{"compound": "In₃GaBi₄", "space_group": "I4̄2m", "method": "DFT-HSE06", "remark": "doubtful: it includes the strain energy of another functional's geometry", "energy of formation [eV per atom]": -0.06}
{"compound": "Sn₃Pb₅", "space_group": "P4̄3m", "method": "DFT (LDA)", "energy of formation [eV per atom]": 0.15}
{"compound": "CaAuCu₄", "space_group": "F4̄3m", "method": "DFT-r2SCAN", "energy of formation [eV per atom]": -0.21}
{"compound": "Sn4SiGe5", "space_group": "R3m", "method": "r2SCAN+SOC", "energy of formation [eV per atom]": 0.07}